Computed values

MS0 gives the (100) surface of HfZrCoSi2 (I-4m2) (3.8 Å film) (remark: doubtful) an E_vac − EF of 3.56 eV.